Task: estimate the PBEsol result for a (110) slab of FeCoPt intermetallic [I4mm, No. 107] (9.5 Å thick).
Answer: specific surface energy 2.5 J m-2

Task: estimate the mBEEF result for the (100) surface of KLi2SbSe4 [I-42m] (10.5 Å film) (remark: doubtful: it includes the strain energy of another functional's geometry).
Answer: specific surface energy 0.2 J m-2

Task: estimate the r2SCAN+SOC result for SrSi2-type barium disilicide (001) (11.7 Å thick) (remark: doubtful: it includes the strain energy of another functional's geometry).
Answer: specific surface energy 0.8 J m-2

Q: What does HSE06 give for the (110) surface of IrCo2Ni2Al5 [P4mm] (6.1 Å film) (remark: doubtful: it includes the strain energy of another functional's geometry)?
A: The specific surface energy is 2.0 J m-2.

Task: estimate the r²SCAN result for a (101) slab of Hf₃Zn₂ intermetallic [P4/mmm, No. 123] (6.3 Å thick).
Answer: specific surface energy 2.0 J m-2

Q: What does HSE06 give for Cd₃S₂Se (010) [Cc, No. 9] (10.9 Å thick)?
A: The specific surface energy is 0.3 J m-2.

Q: What does r²SCAN give for the (100) surface of Au4Si [C2221] (11.7 Å film)?
A: The specific surface energy is 1.1 J m-2.

Q: What does HSE06 give for a (111) slab of magnesium indium nitride Mg₆In₂N [Fm3̄m, No. 225] (5.1 Å thick) (remark: doubtful: it includes the strain energy of another functional's geometry)?
A: The specific surface energy is 0.6 J m-2.

Task: estimate the vdW-DF2 result for magnesium silicide (010) [Pnma, No. 62] (8.3 Å thick) (remark: doubtful: it includes the strain energy of another functional's geometry).
Answer: specific surface energy 0.7 J m-2

Task: estimate the r²SCAN result for a (110) slab of Pt₅Pd₃ intermetallic [P4/mmm, No. 123] (3.9 Å thick).
Answer: specific surface energy 2.0 J m-2

Task: estimate the r²SCAN result for a (001) slab of VW intermetallic [P4/nmm, No. 129] (12.2 Å thick).
Answer: specific surface energy 4.1 J m-2

Q: What does HSE06 give for a (110) slab of HfPd₅In₄ intermetallic [P4/mmm, No. 123] (7.0 Å thick) (remark: doubtful: it includes the strain energy of another functional's geometry)?
A: The specific surface energy is 1.0 J m-2.